First-principles data

PrCo(CN)6 (P63/mmc)
functional: DFT (r2SCAN)
electron band mass: 1.60 m_e

monoclinic Sn<sub>2</sub>AgLaSe<sub>4</sub> (P2/m, no. 10)
functional: r2SCAN+rVV10
electron band mass: 0.37 m_e

Tl2LaP2S7 (C2/m)
functional: r2SCAN+rVV10
electron band mass: 1.20 m_e

monoclinic TlCsSiSeS<sub>2</sub> (C2/m, no. 12)
functional: r2SCAN+rVV10
electron band mass: 1.10 m_e

trigonal SnGaSrH (P3m1, no. 156)
functional: DFT (r2SCAN)
electron band mass: 0.24 m_e

cubic ReCoBa<sub>2</sub>O<sub>6</sub> (Fm-3m, no. 225)
functional: r2SCAN+U
electron band mass: 1.10 m_e

rhombohedral CaB<sub>2</sub>S<sub>4</sub> (R-3, no. 148)
functional: DFT (r2SCAN)
electron band mass: 1.40 m_e

triclinic UTe4Br5 (No. 2)
functional: r2SCAN+rVV10
electron band mass: 24.00 m_e

Y2O(CN2)2 (C2/c)
functional: DFT (r2SCAN)
electron band mass: 1.60 m_e

tetragonal BiCa<sub>3</sub>P (P4/mbm, no. 127)
functional: r2SCAN+rVV10
electron band mass: 0.25 m_e

cubic double perovskite BiLuBa<sub>2</sub>O<sub>6</sub>
functional: DFT (r2SCAN)
electron band mass: 0.34 m_e

Ba2SeS (R3m)
functional: r2SCAN+rVV10
electron band mass: 0.57 m_e

cubic RuBiBa<sub>2</sub>O<sub>6</sub> (Fm-3m, no. 225)
functional: DFT (r2SCAN)
electron band mass: 3.00 m_e

monoclinic CuBiGe<sub>2</sub>O<sub>6</sub> (C2/c, no. 15)
functional: DFT (r2SCAN)
electron band mass: 0.82 m_e

monoclinic SnTeSe<sub>4</sub> (C2/m, no. 12)
functional: r2SCAN+rVV10
electron band mass: 0.39 m_e

In3NpCl7 (Cm)
functional: r2SCAN+rVV10
electron band mass: 29.00 m_e